DFT results

Task: estimate the MACE-MPA-0 (machine-learned potential) result for Ba2SnPbO6 [P4/mmm, No. 123].
Answer: lowest optical phonon at the zone centre (negative if imaginary) -69.38 cm⁻¹

Task: estimate the r²SCAN result for Cr3Si-type V3As ((110) plane strained biaxially by +1.5%).
Answer: lowest optical phonon at the zone centre (negative if imaginary) 145.7 cm⁻¹

As measured, unstrained SiC (3C, F-43m) has an electronic permittivity of 6.52 (300 K).
Task: estimate the PBE result for SiC [P3m1] (+1.5% biaxial strain in the (0001) plane, other dimensions held).
Answer: lowest optical phonon at the zone centre (negative if imaginary) 164.5 cm⁻¹ and mean electronic relative permittivity 7.166

Q: What does PBE give for CaAl2Si2 [P-3m1] (+3% biaxial strain in the (0001) plane)?
A: The lowest optical phonon at the zone centre (negative if imaginary) is 102.7 cm⁻¹.

Q: What does PBEsol give for Ga3PAsSb [Imm2, No. 44] (same cell size and shape as In3PAsSb)?
A: The lowest optical phonon at the zone centre (negative if imaginary) is 63.30 cm⁻¹.

Q: What does PET-OMAD-S (machine-learned potential) give for a sheet of CuSnO2 (+1.5% biaxial strain in its plane)?
A: The lowest optical phonon at the zone centre (negative if imaginary) is 152.4 cm⁻¹.

Task: estimate the MACE-MPA-0 (machine-learned potential) result for KLaZr2O6 [I-42m, No. 121].
Answer: lowest optical phonon at the zone centre (negative if imaginary) -109.7 cm⁻¹

Task: estimate the r²SCAN result for γ-TiAl.
Answer: lowest optical phonon at the zone centre (negative if imaginary) 279.5 cm⁻¹

Task: estimate the PET-OMat-S (machine-learned potential) result for ScZrPt4 [F-43m, No. 216].
Answer: lowest optical phonon at the zone centre (negative if imaginary) -59.66 cm⁻¹

Q: What does PET-OMAD-S (machine-learned potential) give for TaNb3P4 [Pmm2]?
A: The lowest optical phonon at the zone centre (negative if imaginary) is 76.31 cm⁻¹.

Task: estimate the MACE-MPA-0 (machine-learned potential) result for Pb2TiZrO6 [P4/mmm, No. 123].
Answer: lowest optical phonon at the zone centre (negative if imaginary) -214.6 cm⁻¹

Task: estimate the PBEsol result for InSc2AlN4 [P-4m2, No. 115] ((001) plane strained biaxially by -0.75%).
Answer: lowest optical phonon at the zone centre (negative if imaginary) 98.48 cm⁻¹, mean electronic relative permittivity 6.474 and long-wavelength refractive index (mean over directions) 2.544

Q: What does SevenNet-l3i5 (machine-learned potential) give for Pd3Ir [Pm-3m, No. 221]?
A: The lowest optical phonon at the zone centre (negative if imaginary) is 105.9 cm⁻¹.

Task: estimate the SevenNet-0 (machine-learned potential) result for BaSi2 [P6/mmm, No. 191].
Answer: lowest optical phonon at the zone centre (negative if imaginary) -31.86 cm⁻¹

Q: What does SevenNet-l3i5 (machine-learned potential) give for Sr2ScNbO6 [I4/m, No. 87]?
A: The lowest optical phonon at the zone centre (negative if imaginary) is -67.39 cm⁻¹.

Q: What does PET-OMAD-S (machine-learned potential) give for PbSiO3 [Pm-3m, No. 221]?
A: The lowest optical phonon at the zone centre (negative if imaginary) is 133.9 cm⁻¹.